With GGA-PBEsol, we obtain for the (1 1 0) facet of ScTi4In5 (space group #123) (8.5 Å slab) (remark: doubtful) a spin polarization P close to the Fermi level of 3.21 % and a largest local spin magnetic moment μ_spin of 0.509 μ_B.

Calculations on the (1 1 0) facet of Fe3Pd5 (space group #123) (5.7 Å slab) with GGA-PBEsol (remark: doubtful) yield a spin polarization P close to the Fermi level of -71.14 %.

Calculations on the Zn_Al defect (site 2 of 2) in TaCo4Al3 (space group #139) (1/12 substitution) with r²SCAN+rVV10 (remark: doubtful) yield a spin polarization P close to the Fermi level of 32.06 % and a M_tot per cell of 9.152 μ_B.

With r²SCAN, we obtain for Ag substituting for V in Mg2VO4 (space group Fd-3m) (1 in 4) (remark: doubtful) a spin polarization P close to the Fermi level of 5.05 % and a M_tot per cell of 1.94 μ_B.

With HSE, we obtain for the Pd_Cu defect (next to 4 Cr and 8 Pt) in CrPt4Cu3 (space group #12) (1/12 substitution) (remark: doubtful: the average over energy may be far from the value at the Fermi level itself, and can even change the other way) a spin polarization P close to the Fermi level of 18.67 %.

Calculations on Mn3Cr3Fe5Si5 (space group R3m) with TM (remark: doubtful) yield a spin polarization P close to the Fermi level of 66.14 % and a largest local spin magnetic moment μ_spin of 2.568 μ_B.

With GGA-PBEsol, we obtain for the Ag_Mo defect (8-fold site) in Nb3WMo2Co7 (space group #160) (1/8 substitution) a spin polarization P close to the Fermi level of -1.68 % and a largest local spin magnetic moment μ_spin of 0.394 μ_B.

With GGA-PBEsol, we obtain for the (1 0 0) facet of HfCrN (space group #129) (6.2 Å slab) a spin polarization P close to the Fermi level of -3.97 % and a largest local spin magnetic moment μ_spin of 0.630 μ_B.

Calculations on the (1 0 0) facet of Sc4FeCo3 (space group #139) (6.5 Å slab) with r²SCAN+rVV10 (remark: doubtful) yield a spin polarization P close to the Fermi level of -28.02 %.

With HSE, we obtain for the (1 0 0) facet of NiCu (space group #62) (10.5 Å slab) (remark: doubtful) a spin polarization P close to the Fermi level of -19.38 %.

Calculations on a neutral Pt-on-Cu antisite (site 3 of 3) in PtNi2Cu3 (space group Cm) (36-atom cell) with GGA-PBEsol (remark: doubtful) yield a spin polarization P close to the Fermi level of -3.76 %.

With r²SCAN+rVV10, we obtain for the Sn_Ir^{×} defect in Sc3Ir2CoSn3 (space group #189) (27-atom simulation cell) a spin polarization P close to the Fermi level of 0.12 %, a M_tot per cell of 0.976 μ_B and a largest local spin magnetic moment μ_spin of 0.890 μ_B.

With GGA-PBEsol, we obtain for the (1 1 0) facet of CoAgCu4 (space group #99) (3.7 Å slab) (remark: doubtful) a spin polarization P close to the Fermi level of -49.96 %.

With LDA (VWN), we obtain for the (0001) facet of MnAu3 (space group #194) (11.7 Å slab) (remark: not the ground state; doubtful) a spin polarization P close to the Fermi level of -41.98 %.

Calculations on the (11-20) facet of CoCu2 (space group #187) (7.4 Å slab) with GGA-PBEsol (remark: doubtful) yield a spin polarization P close to the Fermi level of -55.16 %.

Calculations on the (1 1 0) facet of MnRh2Ga (space group #225) (6.3 Å slab) with HSE (remark: doubtful) yield a spin polarization P close to the Fermi level of -15.22 %.

With r²SCAN, we obtain for the Nb_Sr defect in cubic perovskite strontium ferrate(IV) (space group #221) (1/8 substitution) (remark: doubtful) a spin polarization P close to the Fermi level of 6.90 %.

Calculations on the (1 1 0) facet of Fe5Co3Pd2 (space group #123) (7.7 Å slab) with GGA-PBEsol (remark: doubtful) yield a spin polarization P close to the Fermi level of -56.07 %.

Calculations on the Mn_Ti defect in Ti2TaSn (space group #131) (1/16 substitution) with HSE yield a spin polarization P close to the Fermi level of 1.11 % and a largest local spin magnetic moment μ_spin of 4.044 μ_B.

Calculations on the (1 0 0) facet of MnNiCu2 (space group #119) (3.6 Å slab) with HSE (remark: doubtful) yield a spin polarization P close to the Fermi level of -6.96 %.

With r²SCAN, we obtain for Er3GaO (space group #221) a spin polarization P close to the Fermi level of -67.79 % and a largest local spin magnetic moment μ_spin of 2.627 μ_B.

With r²SCAN, we obtain for Cr substituting for Ti in L12 TiPt3 (space group Pm-3m) (1 in 8) a spin polarization P close to the Fermi level of 24.44 %, a M_tot per cell of 4.031 μ_B and a largest local spin magnetic moment μ_spin of 3.635 μ_B.

Calculations on the Ti_V defect in Rb2LiVF6 (space group #225) (1/4 substitution) with r²SCAN yield a spin polarization P close to the Fermi level of 37.17 %, a M_tot per cell of 6.711 μ_B and a largest local spin magnetic moment μ_spin of 2.073 μ_B.

With HISS, we obtain for a 2D form of MnCo2Se6 (space group #12) (1 layer thick) (remark: doubtful: the cells may be in different spin or electronic states, so their differences needn't come from the stated change) a spin polarization P close to the Fermi level of -20.38 %.